First-principles data

formula & case & functional & remark & lattice constant a [Å] & lattice constant c [Å] \\
\hline
layered hexagonal (held flat) GaN with Ca on 16.7% of the cation sites and Ti on 16.7% of the cation sites & clamped to the wurtzite phase's (0001) plane at +2% biaxial strain, one quasi-random Ga32Ca8Ti8N48 cell & DFT (LDA) & not checked against measurements & 3.335 & 4.692 \\